Task: estimate the PBEsol result for intermetallic W2RhCo (space group I4/mmm).
Answer: density of states within about 0.4 eV of the Fermi level 0.604 states/eV per atom

Q: What does GAM give for the (101) surface of TiRu5Si4 (space group P4/mmm) (11.5 Å film)?
A: The work function is 4.18 eV.

Q: What does r²SCAN+D3(BJ) give for a neutral Te-on-Hf antisite (3-fold site) in Hf3S4Te2 (space group P-3m1) (36-atom cell)?
A: The density of states within about 0.4 eV of the Fermi level is 0.146 states/eV per atom.

Task: estimate the r2SCAN result for a platinum atom occupying a palladium lattice site in intermetallic Nb2MnPd (space group P4/mmm) (substitution level 1/8).
Answer: lattice constant a 2.909 Å, lattice constant c 7.245 Å, mean distance from the doped site to its 12 nearest neighbours 2.889 Å and change in volume per atom 0.010 %